Calculated properties

At the DFT-r2SCAN level, CrAs2 (space group Pnn2) (at 5 GPa) shows a highest spin moment of any atom of 2.681 Bohr magnetons.
At the DFT-PBEsol level, Ge5Si10C (space group P3m1) (+1% biaxial strain in the (0001) plane) shows an electronic density of states near the Fermi level (within about 0.4 eV) of 0.086 states/eV per atom, an E(ε) − E(0) of 2.421 meV/atom and a mean in-plane stress σ∥ (positive = tensile) of 2.024 GPa.
According to DFT-PBEsol, Nb₆Mo (space group C2/m) has a volume of 17.1 A^3/atom.
At the WC level, ScPdSn (space group P-62m) (+2% uniaxial strain along [0001]) shows an electronic density of states near the Fermi level (within about 0.2 eV) of 0.370 states/eV per atom.
According to DFT-r2SCAN, In₆MoO₁₂ (space group R-3) (remark: doubtful) has an electron band mass of 2.45 m_0.
At the DFT (LDA) level, Ca2IrZnO6 (space group C2/m) shows an electronic density of states near the Fermi level (within about 0.2 eV) of 0.716 states/eV per atom, a spin polarization near the Fermi level of -1.94 % and a highest spin moment of any atom of 0.674 Bohr magnetons.
According to DFT-HSE06, rutile NbO₂ has a bulk elastic modulus of 270 GPa. Measurements on NbO2 (tetragonal, I41/a) find a bulk modulus of 234.55 GPa (298 K, isothermal, Hill average from single-crystal constants, ultrasonic pulse).
At the SevenNet-l3i5 (machine-learned potential) level, Cs₅AuO₂Te (space group P4/mmm) (+1.5% uniaxial strain parallel to [001]) shows a volume of 40.7 A^3/atom.
At the MACE-MPA-0 (machine-learned potential) level, Lu₂ZnPtO₆ (space group C2/m) (remark: without LO-TO splitting) shows a top zone-centre optical mode of 629 cm^-1.
At the DFT-PBEsol level, Sn3S (space group Pmm2) (+3% biaxial strain in the (001) plane, other dimensions held) (remark: doubtful: the k-mesh, or the interpolation on it, may be too coarse) shows an electronic density of states near the Fermi level (within about 0.2 eV) of 0.413 states/eV per atom and an average electron speed at the Fermi level of 7.165 10⁵ m/s.
At the SevenNet-0 (machine-learned potential) level, hematophanite-type Pb₄Fe₃O₈Br (at a pressure of 3 GPa) shows a volume of 15.1 A^3/atom.
According to HSE06+D3, TiSHBr (space group R3m) (in the TiSHCl lattice) has a calculated band-gap energy of 1.88 eV.
At the r2SCAN+rVV10 level, Cd2Mg6S5Te3 (space group P3m1) (+1% biaxial strain in the (0001) plane, other dimensions held) shows an electron band mass of 0.28 m_0.
At the PBEsol+DMFT level, NiAs-type NbS (space group P6₃/mmc) (starting from the NiAs-type structure) shows a calculated band-gap energy of 0.00 eV.
According to DFT-PBEsol, MgP₂O₆ (space group P-31m) has an electron band mass of 0.45 m_0.
According to r2SCAN+D3(BJ), CeHI₂ (space group P6₃/mmc) has a magnetization M of 0.25 μ_B/atom.